| Compound | Case | Method | Remark | Electron affinity χ [eV] |
|---|---|---|---|---|
| Mo3S4Se2 | 2D sheet | r²SCAN+rVV10 | doubtful | 3.82 |
| HfS3 | sheet, +2.4% biaxial strain in its plane | PW91 | - | 4.82 |
| tungsten(IV) sulfide (WS2) | 2D sheet | PW91 | - | 3.99 |
| ordered Sn0.5Ge0.5Bi2Se4 | 2D sheet, -1.2% in-plane biaxial strain | DFT-HSE06 | doubtful | 5.51 |
| ZnGeBr6 | 2D sheet, constrained to the CdGeBr6 lattice | HSE06@PBE | - | 5.35 |
| GeBi2Te4 | 2D sheet | HSE06@PBE | doubtful | 4.13 |
| Sb2Ge3O9 | sheet, +0.5% uniaxial strain in its plane, at right angles to a shortest lattice vector | LAK | - | 1.83 |
| InSbTe3 | 2D sheet, +1.5% in-plane biaxial strain | PBEsol+D3+SOC | doubtful | 4.60 |
| HfSTe | 2D sheet, +1.5% in-plane biaxial strain | DFT-PBE | doubtful | 5.21 |
| HfSn2S4Se2 | 2D sheet, +1.2% in-plane biaxial strain | DFT-PBEsol | doubtful | 5.87 |
| ScTeCl | 2D sheet | PW91 | - | 4.95 |
| SnO | sheet, +1% biaxial strain in its plane | vdW-DF-cx | - | 3.11 |
| InGaSe2 | sheet, +1.6% uniaxial strain along a shortest lattice vector | HSE06@PBE | doubtful | 3.93 |
| ZrSSe | sheet | HSE06@PBE | - | 4.74 |
| HfSn2S5Se | 2D sheet, -2.4% in-plane biaxial strain | WC | doubtful | 5.47 |
| GeBi2S2Te2 | sheet, +0.5% biaxial strain in its plane | RPBE | doubtful | 5.09 |